crystal & space group & case & theory & remark & result \\
\hline
WIr & P4/mmm, #123 & (110) surface, 5.8 Å slab & GAM & - & surface energy σ 3.91 J m⁻² \\
ordered Sn0.5Ge0.5Se0.625Te0.375 & Pm, #6 & 2D sheet, 1-layer slab & rev-vdW-DF2 & doubtful & EA 3.87 eV \\
Mg5Pd4Sn & P4/mmm & - & r²SCAN & - & cell parameter a 3.127 Å; c lattice constant 17.68 Å; mass density 6.396 g/cc; mean distance to the closest neighbouring atom 2.764 Å; closest atom–atom distance 2.718 Å \\
MgSc3Fe2 & P4/mmm, #123 & - & r2SCAN-L & - & electronic density of states near the Fermi level (within about 0.2 eV) 0.888 states/eV per atom \\
SrMg2PtSi & I4mm & (100) surface, 8.8 Å film & r²SCAN & - & electron work function 3.40 eV \\
Ca2Ir2GaSi & P4mm, #99 & - & MACE-MPA-0 (machine-learned potential) & - & bulk modulus K 74 GPa \\
Ti3InAl4N8 & P3m1, #156 & - & r²SCAN & - & electronic density of states near the Fermi level (within about 0.4 eV) 0.249 states/eV per atom; electron spin polarization in an energy window around E_F 49.10 %; maximum atom-resolved spin moment 0.668 μB; mixing enthalpy with respect to P3m1 TiAlN2 and P3m1 InAlN2 29.29 meV per atom \\
CsAc2F7 & Cmmm, #65 & (100) surface, 7.8 Å slab & r²SCAN & - & ionization potential 7.80 eV \\
Zn3CuSn3SiP8 & C2, #5 & - & WC & - & electronic density of states near the Fermi level (within about 0.4 eV) 0.233 states/eV per atom \\
ZnMoO4 & - & Zn-site Li (LiZn) in a sheet, substituted fraction x = 1/6 & GGA-PBEsol & - & substitution energy E_sub 0.58 eV \\
monoclinic WO3 & P21/c, #14 & W-site Sc (ScW) (site 1 of 2), substituted fraction x = 1/8 & GGA-PBEsol & - & calculated energy gap between occupied and unoccupied states 0.000 eV \\
La3Cu2Al3 & P21/m, #11 & Al-site Zn (ZnAl) (9-fold site), substituted fraction x = 1/12 & GGA-PBEsol & - & substitution energy E_sub 0.19 eV \\